Computed values

| Crystal | System | Functional | Shortest distance from the molecule's C to the surface's Cu [Å] | Height of the precursor's Ru above the undisturbed layer's top heavy atom [Å] | Net Bader charge of the adsorbed molecule [e] |
|---|---|---|---|---|---|
| bare copper(110) | tricarbonyl(trimethylenemethane)ruthenium adsorbed on a full inhibitor layer of (dimethylamino)trimethylsilane (bound by SiMe3(NMe2) → SiC5H14N* + ½ H2; 1.9 per nm²), less one molecule per cell,, 1.08 nm² cell | r²SCAN+rVV10 | 1.96 | -2.6 | -1.01 |